Within r2SCAN meta-GGA, a tantalum-for-yttrium substitution (Ta_Y) in yttrium orthovanadate (YVO4) (No. 15) (1-in-4 replacement) is found to have a net μ_spin per cell of 2 μB and a largest atomic spin magnetic moment of 0.891 μB.
Within r2SCAN+rVV10, a gold-for-magnesium substitution (Au_Mg) in MgCoF5 (No. 15) (1-in-8 replacement) (remark: not the ground state) is found to have a net μ_spin per cell of 31 μB and a largest atomic spin magnetic moment of 3.194 μB.